Calculated properties

Formula, Symmetry, Case, Functional, Lowest Γ-point phonon frequency excluding acoustic modes (imaginary reported as negative) [1/cm]
Pt1 Ru7, P-6m2, -, GFN1-xTB (tight binding), 18.96
Al3 B2 P5, R3m, -, PET-OMat-S (machine-learned potential), 76.70
Cr3 Cu1 Ta2, R-3m, -, PET-OMat-S (machine-learned potential), 138.5
Hg2 U1, P6/mmm, +3.6% (0001) biaxial strain, HSE06, 48.41
Ge3 Ir1 Pt5, Amm2, -, PET-OMat-S (machine-learned potential), 38.86
As1 Ga1 In2 P2, Immm, -, PET-OMat-S (machine-learned potential), 54.39
Mg6TeSe5, C2/m, -, r2SCAN, 75.51
α-cobalt metal, P6₃/mmc, -, PET-OMat-S (machine-learned potential), 153.9
Co8 Ta1 Ti1 W2, P3m1, -, EAM (force field), 57.77
Ag6 Al1 Cd1, P4/mmm, -, PET-OMat-S (machine-learned potential), 67.48
ordered Si₀.₅Sn₀.₅, P6₃mc, +1% (0001) biaxial strain, r2SCAN, 52.67
C₁₄H₁₄N₄O₆, P-1, +1.5% uniaxial strain parallel to [100], r2SCAN+D3(BJ), 46.30